Simulation summary

Ti solute at the Σ5(210)[001] STGB in fcc Al (substituting for Al 2.9 Å from the boundary plane, one solute atom per 0.89 nm²) was studied in r2SCAN (remark: this method missed its lab check; may depend on the cell's size), where its segregation energy from a substitutional site in bulk Al (negative if bound) equals -0.19 eV.